First-principles data

formula	symmetry	method	states at the Fermi level [per eV per atom]
BaAg9Zn3	C2/m	r²SCAN	0.34